Simulation summary

At the PBEsol level, a sheet of In2S2Se [R-3m] (1 layer) shows a VBM depth below vacuum of 6.5 eV.
At the HSE06 level, the (100) surface plane of Sc$_{2}$InN$_{3}$ [Pmmn] (9.6 Å thin film) shows a VBM depth below vacuum of 4.4 eV.
According to HSE06, a thin (100)-oriented layer of SrB$_{2}$C$_{2}$ (film thickness ca. 8 Å, Miller indices {110} referred to the underlying tetragonal lattice) has a VBM depth below vacuum of 4.5 eV.
According to PBEsol, the (100) surface plane of Sr$_{2}$GaNbO$_{6}$ [I4/m] (11.1 Å thin film) has a VBM depth below vacuum of 5.9 eV.
At the r2SCAN level, the (010) surface of Be2ZnTe3 [Cc] (12.2 Å film) shows a VBM depth below vacuum of 5.4 eV.
At the r2SCAN+D3(BJ)-ATM level, the (010) surface plane of Ba$_{3}$Zn$_{2}$P$_{4}$ [C2/m] (8.6 Å thin film) shows a VBM depth below vacuum of 2.8 eV.
At the PBEsol level, the (0001) facet of RbMo3Se3 [P63/m, No. 176] (4.5-Å-thick slab) shows a VBM depth below vacuum of 4.3 eV.
According to HSEsol, As replacing Se (As$_\text{Se}$) (site 1 of 2) in a sheet of ZrSe$_{2}$I$_{2}$ (1 out of 12) has a VBM depth below vacuum of 5.9 eV.
At the LDA level, the (11-20) surface of anti-CdCl2-type Cs2O [R-3m] (6.2 Å film) shows a VBM depth below vacuum of 2.7 eV.
At the LDA level, an isolated sheet of InGa$_{5}$Se$_{2}$S$_{4}$ [Cm] (2 ML) (remark: doubtful) shows a VBM depth below vacuum of 6.1 eV.
According to HSE06, the (11-20) surface of YScCSe [R3m] (7.1 Å film) has a VBM depth below vacuum of 4.3 eV.
According to PBEsol, a neutral F vacancy (V$_\text{F}$) (site 2 of 6) in a sheet of MnAs$_{2}$F$_{12}$ (45-atom host supercell) (remark: doubtful) has a VBM depth below vacuum of 7.9 eV.